Calculated properties

formula & symmetry & theory & result \\
\hline
monoclinic Y₂Pd₂Cu₃ & C2/m & DFT (PBEsol) & DOS near E_F (about ±0.2 eV) 0.487 states/eV per atom \\
monoclinic neodymium dioxide (NdO₂) & C2/m & DFT (PBEsol) & smallest interatomic separation 1.472 Å \\